First-principles data

* La₃N₆V₂ in I4/mmm, No. 139, (001) slab, slab: large: learned potential, on a structure that it relaxed and DFT didn't adsorption energy of O by a learned potential, on a structure that it relaxed and DFT didn't 0.218 eV